Simulation summary

At the r2SCAN level, tetragonal Cu2Y5Te in I4/mcm, tetragonal shows a DOS at the Fermi level of 0.57 per eV per atom.
At the r2SCAN level, orthorhombic InScMgS4 in Imma, orthorhombic shows a calculated electronic band gap of 1.13 eV.